monoclinic ScAlIn₂N₄ (space group P2/m), point defect Cd_In (site 2 of 2), at a (001) biaxial strain of -1% (ordered structure's axes), site fraction 1/8 by SevenNet-0 (machine-learned potential) → ΔE_sub 0.54 eV
rhombohedral BiSb₃STe₅ (space group R3m), point defect Se_Te (site 1 of 5), 1/20 substitution by MACE-MPA-0+D3(BJ) (machine-learned potential) → ΔE_sub -0.21 eV
beta-Si₃N₄, point defect S_N (site 2 of 2), 1/16 substitution by PBEsol (remark: doubtful: it includes the strain energy of another functional's geometry) → ΔE_sub 5.29 eV
YSc2AlN4 (space group Pmmm), O substituting for N (next to 2 Al and 4 Sc), 1 in 16 by LDA → ΔE_sub -3.39 eV